DFT results

cubic MgRhCoSi (space group F-43m)
functional: vdW-DF3-opt2
density of states within about 0.2 eV of the Fermi level: 0.454 states/eV per atom
mean Fermi velocity: 3.359 10⁵ m/s

La3IrSn3Ge2 (space group P-62m), (10-10) surface, 6.6 Å film
functional: r²SCAN
surface energy: 0.63 J/m2

tetragonal PdAuIn₂ (space group P4/mmm), manganese replacing palladium (Mn_Pd), 1 in 8
functional: r²SCAN
remark: doubtful
substitution energy: 1.35 eV

monoclinic MgZnGa₄O₈ (space group C2/m), cadmium replacing gallium (Cd_Ga) (4-fold site), 1 in 8
functional: HSE
theoretical widest gap near the Fermi level: 2.234 eV
theoretical gap between filled and empty levels: 0.535 eV
net spin moment of the cell: 1 μB
largest spin moment on one atom: 0.321 μB
experiment: undoped Zn0.5Mg0.5Ga2O4 (alloy, spinel, Fd-3m): band gap 4.75 eV (single crystal)